RbAgZnSe2 [C2/m], Cd atom occupying an Ag lattice site (Cd(Ag)), 1/6 substitution by r2SCAN+rVV10 => substitution energy 0.95 eV